DFT-PBEsol gives ordered RuRh2In2.5Ga0.5 in #107 (+3% uniaxial strain along [110], other dimensions held) (remark: without LO-TO splitting) a top zone-centre optical mode of 219 cm⁻¹.

DFT-PBEsol predicts that AgTiB in #63 (remark: without LO-TO splitting) has a top zone-centre optical mode of 848 cm⁻¹.

DFT-r2SCAN predicts that Zr3MgN in #221 (remark: without LO-TO splitting) has a top zone-centre optical mode of 519 cm⁻¹.

DFT-PBEsol gives ordered GeS0.2Se0.4Te0.4 in #160 (remark: without LO-TO splitting) a top zone-centre optical mode of 216 cm⁻¹.